Calculated properties

## formation of MoO(BCl2O)Br2Cl from MoO2Br2 and BCl3 via gas-phase addition
ωB97X-D3(BJ) results
Hirshfeld atomic charge on molybdenum in reactant 1: 0.83 e
length of the boron–chlorine bond that reacts in the second reactant: 1.74 Å
BO_Mayer(B–Cl) of the reacting bond in reactant 2: 1.33
charge on the boron centre in the second reactant by Hirshfeld partitioning: 0.16 e

## MoCl4 + H2O → MoH(OH)Cl4 (gas phase, oxidative addition)
ωB97X-D3(BJ) results
Hirshfeld atomic charge on molybdenum in reactant 1: 0.61 e
length of the oxygen–hydrogen bond that reacts in the second reactant: 0.96 Å
BO_Mayer(O–H) of the reacting bond in reactant 2: 1.00
charge on the oxygen centre in the second reactant by Hirshfeld partitioning: -0.33 e

## formation of MoH(OH)Cl4 from MoOCl4 and H2 via gas-phase addition
ωB97X-D3(BJ) results
Hirshfeld atomic charge on molybdenum in reactant 1: 0.82 e
length of the reacting H–H bond in the second reactant: 0.76 Å
H-H Mayer bond order (reacting bond, second reactant): 1.00

## the gas-phase oxidative addition Mo(CH2CHCH2)Cp(CO) + CH3CH2I → Mo(CH2CHCH2)(C2H5)CpI(CO)
ωB97X-D3(BJ) results
Hirshfeld atomic charge on molybdenum in reactant 1: 0.43 e
length of the carbon–iodine bond that reacts in the second reactant: 2.13 Å
BO_Mayer(C–I) of the reacting bond in reactant 2: 1.03
Hirshfeld charge of the reacting C atom in the second reactant: -0.08 e